Computed values

Within HSE06, GeAs2Te4 [R-3m] is found to have a computed widest gap near the Fermi level of 0.540 eV and a computed gap between filled and empty levels of 0.540 eV.